First-principles data

## hexagonal Mn3Ru3BAs2 (No. 189)
DFT (r2SCAN) results
magnetic moment per atom: 1.4 Bohr magnetons per atom

## rhombohedral Ta9Te4 (No. 166)
r²SCAN+rVV10 results
magnetic moment per atom: 0.0 Bohr magnetons per atom

## pyrolusite (manganese dioxide)
PBE+U results
magnetic moment per atom: 0.0 Bohr magnetons per atom

## L21 Fe2TaAl
DFT-PBE results
magnetic moment per atom: 0.0 Bohr magnetons per atom